Computed values

reaction Mo((CH3)3CN)2(N(CH3)2)2* → Mo((CH3)3CN)(N(CH3)2)2* + (CH3)3CN* on Si-terminated hexagonal MoSi2(10-11); RPBE//rev-vdW-DF2 (remark: the saddle has no imaginary mode on a rigid slab); transition-state energy referenced to the vapour-phase reactant: 1.92 eV
SiH₃SiHSiH₃ surface species on an WSi₂(112) slab (tetragonal, Si-terminated); RPBE//rev-vdW-DF2 (remark: the same calculation in rev-vdW-DF2 missed its lab check); formation energy with SiH₄(g) and H₂(g) as reference states: -0.31 eV
amorphous WO3 with 4.1 OH per nm² (a model of tungsten's native oxide), reaction [C4H9S]* + MoCl5 → Cl* + [C4H9S]MoCl4 at a full inhibitor layer of butanethiol (bound by BuSH + OH* → C4H9S* + H2O; 4.1 per nm²), 1.46 nm² cell, gas at 10 Pa; transition-state theory on r²SCAN+rVV10 (remark: not checked against measurements; a structure isn't fully relaxed; one patch of a glass that a learned potential made; other bonds change too; with estimated vibrations); Arrhenius activation energy for product desorption into the gas phase at 400 °C: 0.91 eV; log10 of the pre-exponential factor for product desorption in s⁻¹ at 400 °C: 19.1; log10 of the first-order rate constant for desorption of the gaseous product in s⁻¹ at 400 °C: 12.3
C (Fd3̄m, #227), divacancy (V2) (V_C–V_C), ground-state configuration in each charge state; DD-r²SCAN; V_rel (q = -2, EF = VBM): -0.1 Å3; trace of the relaxation volume tensor for q = -2, EF at the CBM: -1.8 Å3; strain derivative of the defect formation energy, dE_f/dε, for biaxial tension in the (001) plane, q = -2, EF at the VBM: 4 meV/%; lowest slope of formation energy vs. tensile strain among defect orientations, uniaxial stress along [110], charge -2, Fermi level at the valence band maximum: -9 meV/%; formation energy change per unit tensile strain under [110] uniaxial stress, highest value over orientations, q = -2, EF at the valence band maximum: 13 meV/%
Pt adatom on free-standing graphene with a divacancy having 4 edge C atoms substituted by O; r²SCAN+rVV10 (remark: this method missed its lab check); binding strength at the deepest site, measured from the isolated atom (positive if bound): 2.71 eV; transition-state energy for penetration relative to the free atom: -0.32 eV; energy at the most stable site relative to bulk Pt: 3.40 eV; energy relative to bulk Pt at the transition state for passing through: 5.79 eV; energy change from an adatom on the pristine sheet to the most stable site: -0.96 eV; ΔETS for passing through the sheet (ref. adatom on pristine sheet): 1.42 eV
amorphous Si₃N₄ with surface densities of 4.3 NH₂ and 4.3 NH per nm², full inhibitor layer of trimethoxy(phenyl)silane (bound by SiPh(OMe)3 + H* → SiC8H11O2* + CH4O), 1.16 nm² surface unit cell, packing density 1.7 molecules/nm²; ωB97M-V//r²SCAN+rVV10 (remark: r2SCAN+rVV10 missed its lab check on layers' densities and losses; one patch of a glass that a learned potential made; the slab has a lower form; this layer may not form); mean ΔE_rxn per molecule: -0.55 eV; energy change on re-adsorption of the most loosely bound inhibitor molecule: -0.51 eV
bare (110)-oriented tungsten surface, surface W atom (bonded to H and 10 W; level with the adsorbate-free surface's top heavy atom) beside intact adsorbed SiMe3(NHSiMe3), surface concentration Γ = 0.88 nm⁻²; PBEsol ΔSCF on r²SCAN+rVV10 geometries (remark: its lab check passed, but had no case like this; at best metastable, as a reacted form is lower); W 4f7/2 core-level binding energy relative to EF (calibrated against one experimental peak): 31.18 eV; W 4f7/2 binding energy shift relative to the substrate peak: -0.21 eV
amorphous 3:1:1 indium-gallium-zinc oxide, O atom (bonded to 2 In and 1 Ga at 1.83 to 2.18 Å), undefected host, quenched structure no. 2; DFT (r2SCAN) (remark: such values missed their lab check; a learned potential made the glass); C_Q(¹⁷O): 3.75 MHz; quadrupole asymmetry parameter η: 0.56
orthorhombic (Pca2_1) Hf₀.₅Zr₀.₅O₂(111) ferroelectric capacitor with Ru(0001) electrodes at zero bias, 10 cation layers, ordered alloy, hcp Ru strained to match the film, abrupt interfaces, single domain, polarization referenced to cubic fluorite; r²SCAN+rVV10 (remark: not checked against measurements); P⊥ (E = 0, mid-film structure, vs. cubic fluorite): 33.7 μC/cm²; mid-film electric displacement: 34.1 μC/cm²; out-of-plane strain at the film centre with respect to bulk constrained to the same in-plane lattice: 0.0 %; bulk ⟨Δz⟩ (mean out-of-plane polar cation–anion offset): 0.17 Å
dissociation of adsorbed SiHCl₃ into adsorbed SiHCl₂ and Cl on the Ni/Si-terminated NiSi(111) surface; rev-vdW-DF2 (remark: this method missed its lab check; a lower path, on which other bonds change too, may exist); reaction barrier measured from the adsorbed reactant: 0.67 eV; transition-state energy referenced to the vapour-phase reactant: 0.27 eV
breaking of the Si-O bond in a cluster model of SiO₂, Si(OSiH₃)₂F-OSiH₃, on reaction with HF₂⁻ in the aqueous phase, 3 additional explicit H₂O, etchant at 1 mol L⁻¹, associative reaction path; PBE0-D3(BJ)/SMD//B3LYP-D4 (remark: this method missed its lab check; B3LYP-D4 and ωB97M-V disagree, so the saddle may be misplaced); Gibbs free energy barrier at 25 °C (largest rise from the reactants or any preceding minimum): 60.7 kJ mol⁻¹; decadic logarithm of the Eyring–Polanyi rate per bond in s⁻¹ at 25 °C with etchant at 1 mol dm⁻³: 2.2
(101)-oriented α-cristobalite SiO₂ with 4.9 single surface silanol groups per square nanometer, etch step (*O)SiF3 + PF3(g) → *OPF2 + SiF4(g) (PF3 breaking the last Si-O back bond; once the site has reacted with 2 HF), 1.63 nm² surface cell; r²SCAN+rVV10; zero-point vibrational energy (ZPVE) correction to the reaction energy, with reactants and products at infinite separation: 0.00 eV